Computed values

Hf3Se4Te2 (P-3m1), bromine atom occupying a tellurium lattice site, 1 in 8; LDA; density of states within about 0.4 eV of the Fermi level: 0.200 states/eV per atom